First-principles data

weberite Na2CuInF7 by r²SCAN shifted to the HSE06 gap → photon energy hν at the 1 per micron onset of direct absorption 4.80 eV, theoretical absorption onset relative to the band gap 0.06 eV, photon energy hν at the 10 per micron onset of direct absorption 4.84 eV, direct contribution to the absorption coefficient at 589 nm 0.00 per μm, photovoltaic efficiency limit of a 0.5 μm film from direct optical transitions 0.0 %
SrTcF6 in R-3, No. 148 by r²SCAN shifted to the HSE06 gap → photon energy hν at the 1 per micron onset of direct absorption 5.95 eV, theoretical absorption onset relative to the band gap 1.61 eV, photon energy hν at the 10 per micron onset of direct absorption 7.04 eV, direct contribution to the absorption coefficient at 589 nm 0.00 per μm, photovoltaic efficiency limit of a 0.5 μm film from direct optical transitions 0.0 %